## CH3CO adsorbed on Mo(111)
optB88-vdW//rev-vdW-DF2 results
remark: the same calculation in rev-vdW-DF2 missed its lab check
formation energy (gas-phase references: CH4, H2O, H2): 1.04 eV

## CH2CH adsorbed on Rh(111) with a precoverage of 6.0 CH3C nm⁻², periodic surface cell of 1.01 square nanometres
RPBE//rev-vdW-DF2 results
remark: the same calculation in rev-vdW-DF2 missed its lab check on clean surfaces
formation energy referenced to gas-phase CH4 and H2: 3.03 eV
adsorption energy penalty vs. the clean surface (positive = weaker binding): 0.62 eV

## low-density amorphous InGaZnO4 (5.53 g/cm³) containing one interstitial N2 molecule, EF = E_CBM, with respect to N2(g), site bordering a void, geometry at charge 0: N2 molecule, both N atoms without metal bonds
HISS results
remark: a learned potential made the glass; not checked against measurements; without dispersion; one site in one model
formation energy of the defect in the 0 charge state: 0.06 eV

## SiH2F on Ir(211)
optB88-vdW//rev-vdW-DF2 results
remark: the same calculation in rev-vdW-DF2 missed its lab check; a pose with a barely broken bond is lower; some starts fell apart, so it may be short-lived
formation energy (gas-phase references: HF, SiH4, H2): -2.57 eV